Computed values

Pd₃Fe₅B (space group P-62m) | PBE | calculated bandgap: 0.0 eV
ScSCl (space group P6₃mc) | PBE | calculated bandgap: 2.9 eV
ZnCl₂ (space group Pnma) | HSE06 | calculated bandgap: 5.2 eV
VCa₃N₃ (space group Cmcm) | HSE06 | calculated bandgap: 1.9 eV
NiK₂H₄ (space group I4/mmm) | r2SCAN | calculated bandgap: 1.7 eV
ScAl3O6 (space group R3) | HSE06 | calculated bandgap: 7.2 eV
ZnCuCsSe₂ (space group I-4m2) | HSE06 | calculated bandgap: 2.0 eV
MgPo (space group F-43m) | HSE06 | calculated bandgap: 1.9 eV
Al₂ZnSe₄ (space group Amm2) | HSEsol | calculated bandgap: 2.0 eV [observed: Al2ZnSe4 (I-4): band gap 3.5 eV (single crystal, 298 K)]
Cr₂MnTl₂O₆ (space group C2/c) | r²SCAN+rVV10 | calculated bandgap: 1.4 eV
AuAg₄SbTe₄ (space group Cmc2₁) | HSE06 | calculated bandgap: 0.5 eV
Ba2Mn2P2O (space group R-3m) | r2SCAN | calculated bandgap: 0.0 eV